hexagonal SnZr₂ (P6̄2m) was studied in r2SCAN, where its density equals 7.22 g/cm³, its energy above competing phases equals 31 meV/atom, its cohesive energy equals 5.41 eV/atom and its states at Fermi level equals 0.51 per eV per atom.
Within r2SCAN, TiCoAs (P-62m) is found to have a net magnetic moment of 0.00 μB/atom.
Within r2SCAN, a (101) slab of tetragonal Co₂YP₂ (I4/mmm) is found to have a work function of 4.84 eV.
Within r2SCAN, rhombohedral HfSi₂P₄ (R3̄m) is found to have a density of 4.11 g/cm³, an energy above competing phases of 85 meV/atom, a cohesive energy of 4.65 eV/atom and a states at Fermi level of 0.16 per eV per atom.
monoclinic Mn₂Bi₃SbSeS₇ (Cm) was studied in r2SCAN+rVV10, where its largest atomic moment equals 4.30 μB, its magnetisation equals 0.00 T and its lead of parallel spins over the best other order equals -16 meV per magnetic atom.
Within r2SCAN+U, cubic Cs₃Mo₁₂O₄₀As (I23) is found to have a flatness of the equilibrium shape of 1 and an elongation of the equilibrium shape of 1.
Within HSE06, tetragonal Ge (P4₂/ncm) is found to have a computed least direct gap of 1.33 eV.
Sr4GeO6 (R-3c) was studied in r2SCAN, where its shear modulus equals 59 GPa and its Young's modulus equals 150 GPa.